Relaxed structures from a DFT study of interstitial O near the interface of amorphous Al2O3 on amorphous InGa3Zn2O8

They can include metastable forms and reference structures, such as a clean host or a free molecule. Learned potentials proposed many of the starting structures, and made any amorphous part.

A periodic cell (Al52Ga30In10O159Zn20), relaxed in r2SCAN:
271
Lattice="11 0 0 0 11 0 0 0 25.3497" pbc="T T T"
Ga 8.369 3.884 0.235
O 7.873 9.36 0.259
O 0.29 9.896 0.292
In 2.523 3.898 0.428
Zn 7.588 0.325 0.718
Zn 3.615 0.68 0.688
O 5.646 7.184 0.821
Ga 9.596 9.078 0.943
Ga 5.549 5.214 0.963
Ga 3.427 7.326 1.013
O 5.789 3.176 1.209
O 8.952 5.436 1.182
O 3.693 5.459 1.172
O 1.514 7.717 1.214
In 10.982 6.175 1.257
O 8.981 2.793 1.616
O 2.993 2.293 1.677
Zn 10.927 2.86 1.696
O 3.301 10.106 1.731
O 0.377 0.981 1.77
Zn 1.454 9.705 1.905
O 8.997 10.547 2.147
O 6.281 0.332 2.172
O 0.784 4.454 2.329
O 9.872 7.783 2.342
Ga 6.039 2.073 2.614
O 6.022 5.47 2.805
Zn 8.314 6.391 2.783
O 3.923 7.82 2.78
O 7.273 7.977 3.15
Ga 10.304 0.37 3.161
Zn 8.682 3.663 3.269
Ga 5.625 7.261 3.267
Ga 3.859 9.854 3.45
Ga 2.819 2.001 3.453
In 7.295 9.998 3.467
O 0.39 9.823 3.604
O 7.279 2.425 3.942
O 4.649 2.517 3.861
Zn 4.777 4.551 3.898
O 0.973 6.711 3.88
Ga 10.732 8.06 3.963
O 2.869 0.337 4.131
Ga 1.272 4.807 4.074
O 10.018 1.841 4.285
O 8.738 5.216 4.31
Zn 2.822 7.123 4.335
O 5.426 9.786 4.401
O 1.749 2.935 4.575
O 3.116 5.188 4.675
O 8.661 10.664 4.936
O 2.96 8.907 5.043
O 5.146 7.211 5.119
Zn 1.613 10.336 5.127
Ga 8.322 1.507 5.21
Ga 5.496 2.426 5.555
O 5.912 4.234 5.617
O 10.068 7.991 5.644
Zn 10.715 2.906 5.844
O 0.535 4.694 5.824
Ga 4.642 8.844 5.956
O 6.67 1.141 6.133
In 7.822 4.975 6.207
Zn 4.826 5.847 6.374
O 8.771 2.854 6.494
In 2.456 3.851 6.511
Zn 10.768 6.317 6.602
O 4.044 2.407 6.72
In 9.128 9.551 6.687
O 0.583 10.287 6.7
O 4.55 10.434 6.995
O 7.095 9.14 7.204
O 0.963 2.458 7.428
Ga 6.329 10.795 7.392
O 9.205 5.726 7.482
O 1.37 7.031 7.476
O 6.332 5.994 7.616
Zn 1.518 0.599 7.731
O 3.674 5.066 7.722
O 4.24 8.031 7.762
Ga 0.882 8.728 7.759
O 8.834 0.234 8.074
Ga 4.433 1.895 8.433
O 10.136 8.819 8.439
In 8.027 2.213 8.458
O 6.115 1.153 8.7
Zn 2.934 6.694 8.669
Ga 3.872 9.759 8.663
In 6.196 7.796 8.758
O 3.133 0.713 8.875
Ga 5.447 4.804 8.904
O 2.05 9.467 8.93
O 7.128 3.987 9.076
Ga 0.372 2.737 9.191
Zn 8.777 5.153 9.254
O 9.654 3.23 9.508
O 4.497 3.27 9.649
O 5.499 9.679 9.628
O 0.24 0.869 9.688
O 1.626 3.943 9.805
Ga 9.569 10.951 9.784
O 4.878 6.279 9.912
O 7.824 7.227 9.925
Ga 9.536 7.874 9.881
Zn 1.895 0.023 10.336
O 10.183 6.234 10.31
O 8.188 1.026 10.543
Zn 6.275 0.247 10.558
O 2.292 6.898 10.689
Ga 3.084 3.31 10.811
O 9.765 9.461 10.94
In 0.818 5.391 11.186
O 3.003 9.826 11.324
O 2.414 1.732 11.502
In 9.14 2.658 11.603
Zn 7.71 6.328 11.713
Ga 4.279 6.421 11.671
Ga 2.192 8.338 11.918
O 5.258 1.075 12.007
O 0.003 3.541 12.046
O 3.483 4.669 12.017
O 8.19 4.508 12.102
O 5.957 6.968 12.335
Zn 3.628 0.205 12.528
O 10.227 1.069 12.712
Ga 1.011 1.538 12.758
Ga 9.805 9.062 12.774
O 8.409 7.858 12.911
O 0.588 8.319 12.939
O 3.443 7.498 13.02
Ga 6.118 1.924 13.346
O 0.705 5.647 13.286
O 1.901 0.044 13.485
O 7.971 2.137 13.517
Ga 6.644 8.286 13.472
O 5.979 3.735 13.645
Zn 4.119 4.232 13.742
O 6.497 10.084 13.734
Al 0.157 4.07 13.811
Al 7.824 4.136 13.792
O 1.335 2.761 14.045
Al 0.708 7.079 14.248
O 9.688 10.028 14.333
Ga 9.246 0.889 14.367
O 9.534 4.027 14.55
O 7.496 5.651 14.749
Al 3.73 7.544 14.839
O 4.194 5.744 15.034
O 5.457 1.415 15.051
O 5.763 7.653 15.066
O 3.354 9.341 15.095
Al 1.98 10.496 15.136
O 2.07 6.857 15.291
O 10.306 7.32 15.25
Al 6.402 10.895 15.28
O 3.32 3.48 15.504
Al 5.888 5.831 15.611
O 10.479 1.921 15.668
Al 8.745 6.559 15.709
O 8.008 0.418 15.801
Al 1.671 2.589 15.806
O 0.825 4.305 15.837
Al 9.954 9.046 15.842
Al 2.529 5.197 15.866
O 2.311 0.965 16.039
O 0.661 9.668 16.041
O 8.289 8.294 16.065
Al 4.837 2.736 16.155
Al 9.872 3.681 16.36
O 5.872 4.161 16.459
O 5.718 9.846 16.488
Al 6.609 8.279 16.702
Al 4.06 9.393 16.738
O 10.21 1.135 16.885
O 8.208 2.901 16.921
O 9.045 5.247 16.891
O 4.078 7.674 17
O 6.757 6.431 17.131
Al 7.399 4.422 17.346
Al 8.242 1.198 17.442
O 4.404 1.965 17.634
O 2.628 5.328 17.608
O 1.648 2.607 17.738
O 2.922 10.22 17.669
Al 1.142 9.662 17.803
Al 2.752 1.051 17.948
O 10.422 3.515 18.174
Al 2.923 7.003 18.158
O 1.47 7.988 18.235
O 10.284 9.175 18.231
O 6.69 0.637 18.264
Al 1.271 4.342 18.38
O 6.921 8.591 18.418
Al 10.927 1.78 18.549
O 0.214 5.761 18.624
O 0.998 0.241 18.652
O 9.303 0.867 18.883
Al 7.338 6.892 18.894
Al 9.554 5.095 18.974
Al 10.836 7.48 18.983
O 7.61 4.819 19.055
O 9.08 6.9 19.077
Al 5.288 1.584 19.163
Al 6.502 10.126 19.351
Al 9.502 10.229 19.493
O 3.551 0.966 19.656
O 4.872 9.384 19.723
O 3.55 6.822 19.778
O 6.058 2.974 20.1
O 1.99 4.259 20.083
O 6.063 6.489 20.066
O 0.568 1.934 20.259
O 8.001 9.916 20.307
Al 1.046 0.176 20.526
Al 6.244 4.752 20.515
O 5.89 0.523 20.592
O 2.2 9.778 20.631
O 9.866 4.72 20.69
O 0.271 7.524 20.705
Al 5.002 7.849 20.681
Al 3.871 10.509 20.676
Al 3.03 5.524 20.833
O 10.524 10.325 20.878
Al 1.404 3.048 21.264
Al 6.669 1.895 21.45
O 4.471 4.653 21.405
Al 0.127 5.848 21.551
Al 1.813 8.172 21.564
O 6.284 8.49 21.803
O 1.88 6.257 21.941
O 3.664 8.175 21.914
O 8.339 2.353 22
O 7.273 4.907 22.034
Al 7.655 9.496 21.981
Al 8.962 4.228 22.169
O 1.101 0.435 22.321
O 2.792 2.466 22.261
O 0.5 3.993 22.409
O 4.034 10.945 22.482
Al 4.227 3.425 22.668
Al 10.713 10.179 22.663
O 5.722 2.491 22.834
O 9.862 6.039 22.785
O 9.18 9.04 22.787
O 7.194 0.049 22.911
Al 2.594 0.839 23.061
O 0.915 8.838 23.073
Al 8.506 1.322 23.465
Al 6.652 5.773 23.467
O 5.071 6.375 23.547
Al 4.311 7.915 23.506
Al 9.323 7.459 23.597
Al 5.47 10.792 23.559
O 10.023 0.474 23.915
O 9.33 3.793 23.962
Al 0.094 3.976 24.085
O 7.657 7.097 24.103
O 5.435 9.152 24.242
O 4.113 3.503 24.43
O 2.173 0.561 24.716
O 2.967 8.009 24.659
Al 5.77 2.61 24.765
O 6.702 4.564 24.836
Al 1.144 8.382 24.806
O 5.168 0.89 24.899
O 7.59 1.917 24.873
O 0.981 5.174 25.009
O 10.355 7.69 25.022
O 0.567 2.602 25.096
Al 6.651 8.189 25.121
Al 0.46 0.757 25.244

A periodic cell (Al52Ga30In10O159Zn20, charge +2), relaxed in r2SCAN:
271
Lattice="11 0 0 0 11 0 0 0 25.3497" pbc="T T T"
Ga 8.377 3.893 0.232
O 7.893 9.397 0.241
O 0.305 9.928 0.312
In 2.527 3.907 0.44
Zn 7.6 0.351 0.729
Zn 3.627 0.672 0.696
O 5.605 7.182 0.687
Ga 9.61 9.106 0.947
Ga 5.549 5.224 0.973
Ga 3.442 7.339 1.026
O 5.814 3.203 1.222
O 3.693 5.468 1.188
O 8.965 5.459 1.151
O 1.533 7.743 1.222
In 0.003 6.201 1.254
O 9.007 2.819 1.615
O 3.013 2.292 1.674
Zn 10.949 2.884 1.711
O 3.32 10.099 1.743
O 0.395 1.006 1.795
Zn 1.465 9.722 1.929
O 9.008 10.57 2.15
O 6.281 0.34 2.175
O 0.805 4.479 2.331
O 9.875 7.794 2.333
Ga 6.04 2.081 2.622
O 6.014 5.51 2.806
Zn 8.316 6.394 2.761
O 3.958 7.812 2.797
O 7.261 7.992 3.049
Ga 10.312 0.385 3.179
Zn 8.7 3.642 3.287
Ga 2.818 2 3.448
Ga 5.641 7.277 3.36
Ga 3.877 9.862 3.465
In 7.305 10.004 3.456
O 0.393 9.831 3.618
O 7.283 2.427 3.945
O 4.645 2.518 3.86
Zn 4.768 4.544 3.875
O 0.963 6.716 3.881
Ga 10.72 8.072 3.961
O 2.875 0.34 4.14
Ga 1.275 4.821 4.086
O 10.004 1.856 4.301
O 8.718 5.223 4.293
Zn 2.793 7.148 4.318
O 5.447 9.751 4.406
O 1.774 2.971 4.566
O 3.144 5.233 4.728
O 8.658 10.661 4.937
O 2.99 8.906 5.049
Zn 1.63 10.332 5.145
Ga 8.298 1.497 5.223
O 5.231 7.218 5.196
Ga 5.461 2.412 5.569
O 5.871 4.226 5.605
O 10.023 7.964 5.622
O 0.511 4.693 5.828
Zn 10.674 2.912 5.871
Ga 4.66 8.85 5.995
O 6.644 1.129 6.137
In 7.778 4.947 6.17
Zn 4.749 5.827 6.356
O 8.733 2.856 6.506
In 2.423 3.829 6.534
Zn 10.732 6.316 6.595
O 4.015 2.403 6.733
In 9.088 9.522 6.681
O 0.568 10.262 6.692
O 4.536 10.434 7.018
O 7.048 9.113 7.198
O 0.93 2.455 7.429
O 1.356 7.009 7.445
Ga 6.321 10.786 7.422
O 9.151 5.72 7.455
O 6.272 5.963 7.593
O 3.651 5.063 7.734
Zn 1.451 0.579 7.757
O 4.213 8.017 7.778
Ga 0.863 8.708 7.753
O 8.777 0.2 8.073
Ga 4.391 1.867 8.444
O 10.104 8.746 8.389
In 7.993 2.199 8.469
O 6.082 1.154 8.711
Zn 2.896 6.701 8.693
Ga 3.837 9.754 8.685
In 6.164 7.779 8.778
O 3.087 0.69 8.883
Ga 5.378 4.779 8.914
O 2.017 9.428 8.947
O 7.088 4.005 9.044
Ga 0.343 2.727 9.2
Zn 8.757 5.141 9.248
O 9.621 3.227 9.508
O 0.205 0.846 9.642
O 5.481 9.67 9.632
O 4.452 3.248 9.657
O 1.6 3.921 9.821
Ga 9.504 7.829 9.843
Ga 9.526 10.942 9.791
O 4.855 6.267 9.914
O 7.802 7.139 9.897
O 10.181 6.199 10.278
Zn 1.852 0.02 10.357
O 8.146 1.026 10.525
Zn 6.239 0.238 10.572
O 2.281 6.861 10.695
Ga 3.047 3.276 10.842
O 9.72 9.415 10.889
In 0.789 5.36 11.212
O 2.983 9.819 11.314
O 2.361 1.708 11.531
In 9.134 2.626 11.605
Zn 7.678 6.261 11.718
Ga 4.251 6.394 11.678
Ga 2.184 8.324 11.903
O 5.215 1.067 12.011
O 3.478 4.639 12.034
O 10.993 3.497 12.084
O 8.21 4.468 12.153
O 5.934 6.921 12.343
Zn 3.59 0.193 12.54
O 10.192 0.978 12.597
Ga 9.791 8.966 12.704
Ga 0.957 1.497 12.813
O 8.384 7.786 12.867
O 0.573 8.257 12.9
O 3.434 7.496 13.018
Ga 6.082 1.912 13.344
O 0.696 5.595 13.309
O 1.883 0.011 13.499
O 7.942 2.068 13.494
Ga 6.644 8.257 13.454
O 5.99 3.717 13.684
O 6.508 10.06 13.718
Al 7.841 4.075 13.841
Zn 4.129 4.234 13.761
Al 0.152 4.02 13.852
O 1.284 2.699 14.125
Al 0.722 7.045 14.239
O 9.616 9.918 14.249
Ga 9.161 0.762 14.253
O 9.548 3.859 14.627
O 7.537 5.605 14.788
Al 3.731 7.555 14.833
O 4.21 5.755 15.043
O 5.448 1.4 15.06
O 5.803 7.645 15.073
O 3.353 9.355 15.107
O 10.305 7.281 15.22
Al 1.955 10.524 15.166
O 2.083 6.868 15.294
Al 6.379 10.87 15.259
O 10.621 0.953 15.444
O 3.327 3.49 15.521
Al 5.906 5.824 15.617
Al 8.755 6.552 15.743
O 7.978 0.397 15.816
Al 9.97 9.011 15.76
Al 1.68 2.6 15.884
O 0.859 4.355 15.877
Al 2.546 5.213 15.883
O 2.377 0.974 16.085
O 8.322 8.285 16.109
O 0.674 9.597 16.054
Al 4.839 2.737 16.163
O 10.839 2.028 16.358
Al 9.919 3.7 16.433
O 5.89 4.155 16.48
O 5.737 9.844 16.507
Al 6.627 8.277 16.719
Al 4.073 9.402 16.734
O 9.081 5.255 16.935
O 8.237 2.902 16.95
O 4.12 7.685 17.011
O 6.787 6.426 17.152
Al 8.07 1.214 17.408
Al 7.417 4.436 17.361
O 2.667 5.36 17.63
O 4.441 1.971 17.658
O 2.953 10.209 17.707
O 1.763 2.667 17.833
Al 1.171 9.643 17.812
Al 2.801 1.056 17.951
O 10.47 3.565 18.238
Al 2.974 7.025 18.173
O 6.657 0.654 18.32
O 1.516 7.987 18.291
O 10.347 9.159 18.286
Al 1.337 4.382 18.42
O 9.456 0.843 18.459
Al 0.045 1.851 18.475
O 6.939 8.592 18.45
O 1.016 0.277 18.586
O 0.254 5.786 18.708
Al 7.36 6.892 18.916
Al 9.579 5.105 19.015
Al 10.857 7.507 19.009
O 7.631 4.817 19.08
O 9.105 6.906 19.122
Al 5.265 1.609 19.209
Al 6.498 10.124 19.365
Al 9.557 10.316 19.395
O 3.532 0.987 19.684
O 4.864 9.389 19.716
O 3.601 6.833 19.798
O 6.074 2.964 20.142
O 2.02 4.294 20.127
O 6.094 6.491 20.099
O 0.58 1.964 20.232
O 8.052 10.083 20.257
Al 1.084 0.221 20.489
Al 6.273 4.746 20.53
O 5.842 0.51 20.624
O 2.214 9.803 20.628
O 9.88 4.73 20.731
Al 5.013 7.85 20.663
Al 3.9 10.537 20.696
O 0.281 7.535 20.75
O 10.532 10.412 20.828
Al 3.072 5.541 20.85
Al 1.427 3.05 21.271
O 4.499 4.661 21.43
Al 6.678 1.861 21.489
Al 0.15 5.825 21.6
Al 1.841 8.232 21.584
O 6.36 8.59 21.683
O 1.909 6.324 21.926
O 3.703 8.221 21.92
Al 7.73 9.605 21.933
O 8.357 2.369 21.984
O 7.292 4.913 22.049
Al 8.953 4.206 22.171
O 1.122 0.484 22.29
O 2.814 2.479 22.272
O 0.561 4.035 22.422
O 4.036 10.959 22.503
Al 10.74 10.246 22.633
Al 4.248 3.428 22.684
O 9.219 9.09 22.749
O 9.896 6.059 22.825
O 7.22 0.126 22.879
O 5.733 2.485 22.861
Al 2.603 0.858 23.07
O 0.939 8.9 23.073
O 5.111 6.438 23.434
Al 8.554 1.395 23.485
Al 6.691 5.795 23.469
Al 4.311 7.964 23.528
Al 5.494 10.848 23.55
Al 9.352 7.509 23.581
O 10.055 0.515 23.911
O 9.349 3.761 23.948
Al 0.113 3.996 24.092
O 7.679 7.144 24.067
O 5.492 9.181 24.168
O 4.135 3.537 24.444
O 2.182 0.569 24.72
O 2.977 8.038 24.666
Al 5.777 2.627 24.785
O 6.711 4.599 24.836
Al 1.153 8.43 24.817
O 5.189 0.902 24.92
O 7.603 1.95 24.887
O 0.996 5.199 25.01
O 10.373 7.734 25.015
O 0.594 2.626 25.107
Al 6.682 8.227 25.096
Al 0.478 0.78 25.266

A periodic cell (Al52Ga30In10O159Zn20, charge +1, net moment 1 μB), relaxed in r2SCAN:
271
Lattice="11 0 0 0 11 0 0 0 25.3497" pbc="T T T"
Ga 8.376 3.906 0.238
O 7.889 9.396 0.238
O 0.301 9.929 0.308
In 2.523 3.909 0.443
Zn 7.604 0.356 0.732
Zn 3.621 0.673 0.691
O 5.605 7.195 0.703
Ga 9.605 9.105 0.943
Ga 5.548 5.236 0.971
Ga 3.448 7.348 1.018
O 5.807 3.204 1.218
O 3.692 5.474 1.174
O 8.971 5.464 1.151
O 1.532 7.744 1.213
In 0.003 6.201 1.256
O 8.99 2.813 1.614
O 3.011 2.291 1.671
Zn 10.931 2.882 1.709
O 3.317 10.092 1.728
O 0.387 1.006 1.789
Zn 1.462 9.72 1.925
O 9.003 10.569 2.146
O 6.28 0.342 2.171
O 0.811 4.468 2.318
O 9.873 7.798 2.328
Ga 6.037 2.083 2.618
O 6.013 5.508 2.804
Zn 8.315 6.394 2.763
O 3.95 7.813 2.794
O 7.264 7.992 3.074
Ga 10.307 0.383 3.176
Zn 8.692 3.646 3.287
Ga 2.819 1.996 3.446
Ga 5.637 7.28 3.353
Ga 3.87 9.85 3.454
In 7.297 10.006 3.461
O 0.389 9.831 3.612
O 7.278 2.424 3.944
O 4.644 2.519 3.859
Zn 4.772 4.55 3.885
O 0.957 6.711 3.862
Ga 10.719 8.069 3.958
O 2.871 0.33 4.124
Ga 1.275 4.809 4.076
O 10.002 1.856 4.294
O 8.717 5.221 4.297
Zn 2.793 7.134 4.32
O 5.436 9.753 4.402
O 1.763 2.948 4.564
O 3.124 5.214 4.693
O 8.66 10.662 4.933
O 2.972 8.9 5.043
Zn 1.625 10.335 5.14
Ga 8.301 1.498 5.221
O 5.199 7.209 5.181
Ga 5.47 2.415 5.564
O 5.884 4.226 5.607
O 10.026 7.968 5.62
O 0.516 4.688 5.816
Zn 10.68 2.911 5.867
Ga 4.641 8.839 5.985
O 6.645 1.123 6.128
In 7.791 4.957 6.186
Zn 4.776 5.824 6.376
O 8.738 2.848 6.506
In 2.429 3.831 6.521
Zn 10.739 6.312 6.591
O 4.022 2.398 6.726
In 9.1 9.529 6.682
O 0.567 10.261 6.69
O 4.529 10.425 7.01
O 7.061 9.119 7.2
O 0.938 2.45 7.428
Ga 6.312 10.782 7.406
O 9.171 5.71 7.468
O 1.36 7.007 7.45
O 6.296 5.963 7.611
O 3.651 5.049 7.733
Zn 1.458 0.573 7.76
O 4.216 8.014 7.777
Ga 0.868 8.703 7.751
O 8.803 0.205 8.075
Ga 4.398 1.873 8.44
O 10.11 8.747 8.393
In 8.001 2.193 8.472
O 6.086 1.145 8.701
Zn 2.9 6.681 8.685
Ga 3.841 9.747 8.682
In 6.169 7.776 8.771
O 3.098 0.694 8.885
Ga 5.405 4.777 8.921
O 2.017 9.443 8.938
O 7.099 3.981 9.077
Ga 0.353 2.723 9.197
Zn 8.757 5.131 9.25
O 9.633 3.216 9.513
O 0.218 0.843 9.649
O 5.482 9.665 9.63
O 4.461 3.246 9.66
O 1.605 3.919 9.826
Ga 9.508 7.825 9.842
Ga 9.539 10.939 9.794
O 4.861 6.26 9.917
O 7.802 7.156 9.909
O 10.172 6.197 10.299
Zn 1.865 0.02 10.359
O 8.152 1.016 10.527
Zn 6.245 0.233 10.563
O 2.278 6.857 10.696
Ga 3.055 3.274 10.84
O 9.733 9.412 10.893
In 0.79 5.357 11.215
O 2.989 9.811 11.312
O 2.37 1.708 11.537
In 9.14 2.622 11.605
Zn 7.692 6.256 11.714
Ga 4.263 6.388 11.679
Ga 2.188 8.317 11.903
O 5.224 1.062 12.008
O 3.483 4.636 12.037
O 10.998 3.497 12.089
O 8.218 4.463 12.16
O 5.945 6.904 12.352
Zn 3.599 0.186 12.539
O 10.198 0.977 12.6
Ga 9.796 8.966 12.708
Ga 0.962 1.493 12.815
O 8.391 7.784 12.873
O 0.579 8.256 12.907
O 3.443 7.492 13.017
Ga 6.09 1.909 13.341
O 0.696 5.594 13.314
O 1.892 0.008 13.498
O 7.949 2.065 13.499
Ga 6.648 8.246 13.453
O 5.994 3.712 13.687
O 6.493 10.047 13.713
Al 7.846 4.069 13.844
Zn 4.131 4.229 13.763
Al 0.155 4.018 13.855
O 1.28 2.693 14.13
Al 0.724 7.044 14.246
Ga 9.184 0.77 14.271
O 9.619 9.916 14.253
O 9.552 3.851 14.633
O 7.541 5.601 14.791
Al 3.736 7.551 14.832
O 4.214 5.751 15.045
O 5.441 1.394 15.053
O 5.805 7.639 15.076
O 3.358 9.351 15.106
O 10.307 7.278 15.229
Al 1.955 10.522 15.165
O 2.089 6.865 15.294
Al 6.372 10.862 15.251
O 10.61 0.915 15.487
O 3.327 3.486 15.519
Al 5.91 5.819 15.618
Al 8.757 6.55 15.747
O 7.964 0.393 15.81
Al 9.976 9.014 15.767
Al 1.669 2.594 15.888
O 0.864 4.357 15.879
Al 2.548 5.208 15.885
O 0.69 9.575 16.048
O 2.38 0.972 16.085
O 8.324 8.283 16.11
Al 4.838 2.732 16.159
O 10.85 2.029 16.381
Al 9.925 3.69 16.439
O 5.893 4.149 16.48
O 5.737 9.839 16.505
Al 6.629 8.275 16.719
Al 4.072 9.397 16.735
O 9.081 5.247 16.934
O 8.239 2.894 16.952
O 4.122 7.681 17.015
O 6.789 6.423 17.151
Al 8.068 1.203 17.401
Al 7.42 4.428 17.362
O 2.671 5.357 17.632
O 4.445 1.967 17.656
O 2.955 10.206 17.707
O 1.771 2.668 17.835
Al 1.176 9.64 17.805
Al 2.802 1.053 17.948
O 10.471 3.567 18.245
Al 2.974 7.021 18.175
O 6.657 0.646 18.318
O 1.518 7.987 18.293
O 10.345 9.156 18.274
Al 1.33 4.383 18.417
O 6.94 8.588 18.449
O 9.451 0.836 18.458
Al 0.042 1.846 18.454
O 1.014 0.273 18.579
O 0.253 5.79 18.695
Al 7.361 6.888 18.916
Al 9.583 5.106 19.014
Al 10.858 7.504 19.005
O 7.631 4.816 19.08
O 9.104 6.907 19.122
Al 5.268 1.602 19.208
Al 6.497 10.12 19.365
Al 9.554 10.31 19.388
O 3.536 0.981 19.681
O 4.864 9.385 19.715
O 3.595 6.832 19.801
O 6.078 2.96 20.136
O 2.008 4.297 20.127
O 6.09 6.489 20.095
O 0.576 1.961 20.221
O 8.052 10.077 20.255
Al 1.077 0.221 20.482
Al 6.266 4.744 20.529
O 5.848 0.508 20.623
O 2.205 9.805 20.622
O 9.882 4.728 20.73
O 0.283 7.537 20.749
Al 5.008 7.846 20.664
Al 3.893 10.526 20.694
O 10.529 10.408 20.823
Al 3.067 5.538 20.85
Al 1.417 3.049 21.265
O 4.492 4.648 21.413
Al 6.678 1.861 21.486
Al 0.148 5.824 21.598
Al 1.842 8.233 21.582
O 6.362 8.588 21.679
O 1.906 6.323 21.931
O 3.699 8.238 21.913
Al 7.729 9.605 21.932
O 8.355 2.369 21.982
O 7.289 4.912 22.046
Al 8.952 4.212 22.17
O 1.116 0.486 22.283
O 2.808 2.48 22.265
O 0.557 4.031 22.423
O 4.033 10.964 22.498
Al 10.738 10.245 22.628
Al 4.243 3.426 22.678
O 9.218 9.088 22.747
O 9.893 6.058 22.824
O 7.218 0.125 22.877
O 5.731 2.486 22.856
Al 2.597 0.86 23.063
O 0.938 8.902 23.07
O 5.108 6.437 23.406
Al 8.55 1.397 23.484
Al 6.681 5.798 23.464
Al 4.309 7.956 23.517
Al 5.489 10.846 23.547
Al 9.347 7.506 23.581
O 10.05 0.515 23.907
O 9.343 3.761 23.948
Al 0.107 3.996 24.093
O 7.673 7.145 24.065
O 5.486 9.18 24.163
O 4.127 3.533 24.437
O 2.176 0.572 24.713
O 2.975 8.037 24.657
Al 5.772 2.628 24.783
O 6.708 4.604 24.836
Al 1.151 8.429 24.812
O 5.181 0.903 24.914
O 7.596 1.948 24.883
O 0.993 5.199 25.008
O 10.37 7.736 25.011
O 0.585 2.625 25.106
Al 6.674 8.226 25.096
Al 0.474 0.781 25.264
